Formula & Space group & System & Functional & Remark & Result \\
\hline
HfZrO4 & P-4m2 & -1.5% biaxial strain in the (100) plane & LAK & - & E(ε) − E(0) 5.192 meV per atom; average of the two in-plane principal stresses (tension taken as positive) -4.490 GPa \\
TaNb3S4Se4 & P3m1 & +2.4% biaxial strain in the (0001) plane & GFN1-xTB (tight binding) & doubtful: the average over energy may be far from the value at the Fermi level itself, and can even change the other way & near-Fermi-level density of states (DOS, window half-width ≈ 0.4 eV) 0.961 states/eV per atom \\